Computed values

ScMnCo4 in F-43m (in the YMnCo4 lattice) was studied in HSE06, where its computed energy band gap equals 0.00 eV.

Within vdW-DF, TaVPt6 in Cmmm (+2.4% biaxial strain in the (001) plane, other dimensions held) is found to have a computed energy band gap of 0.00 eV.

Within LDA, Ir2SeSF2 in Pm is found to have a computed energy band gap of 1.17 eV.

Within r2SCAN+rVV10, AgAlSiSe4 in I-4 is found to have a computed energy band gap of 2.37 eV.

Within r2SCAN+D3(BJ), MoAu5 in P2/m is found to have a computed energy band gap of 0.00 eV.

Within BEEF-vdW, Ba2SnBi in P4/mmm is found to have a computed energy band gap of 0.00 eV.

Al2PSbO8 in Cmmm was studied in HSE06, where its computed energy band gap equals 4.15 eV.

In the lab, unstrained ZnS (zincblende, F-43m) shows a band gap of 3.54 eV (300 K, direct). zincblende zinc sulfide (applied [110]–[001] shear of +1.5%) was studied in HSE06, where its computed energy band gap equals 3.35 eV.